Simulation summary

Co1 Ge4 Pd1 (space group #166), (0001) in-plane biaxial strain of -3%, no out-of-plane cell relaxation | PET-OMat-S (machine-learned potential) (remark: doubtful: it relaxed to a cell whose proportions differ from the given one's by over 8%; without LO-TO splitting) | maximum zone-center phonon frequency (no LO-TO splitting): 266 cm⁻¹
Ag1 Zn1 Zr4 (space group #123) | r2SCAN meta-GGA | phonon-induced electrical resistivity parallel to the basal plane at room temperature: 54.67 uOhm cm | phonon contribution to the c-axis resistivity at room temperature: 78.43 uOhm cm | λ_e-ph: 0.577 | electron mean free path (EMFP) at room temperature: 2.933 nm